Simulation summary

compound & space group & system & method & mean outward shift of the defect site's first shell of neighbours [Å] & largest shift of a host atom [Å] \\
\hline
trigonal Ba3MnGe2O8 & P-3m1 & neutral missing O atom (2-fold site), supercell of 28 atoms & r2SCAN meta-GGA & -0.226 & 0.226 \\